V4ZnC2As in P-6m2, +0.75% uniaxial deformation along [11-20] / r2SCAN+D3(BJ)-ATM / N(E) within ~0.2 eV of EF: 0.509 states/eV per atom / E_strained − E_unstrained: 0.618 meV per atom / uniaxial stress σ (positive in tension): 2.115 GPa
zircon-type ytterbium arsenate, -1.5% uniaxial deformation along [001] / HSE / cell length a: 6.987 angstrom / cell length c: 6.128 angstrom / crystallographic density Dx: 6.927 g/cm3 / mean NN distance: 1.780 angstrom / shortest Yb–neighbor distance in the first coordination shell: 2.258 angstrom / maximum distance from Yb to its first-shell neighbors: 2.345 angstrom [experiment: unstrained YbAsO4 (zircon, I41/amd): a = 6.972, c = 6.244 Å]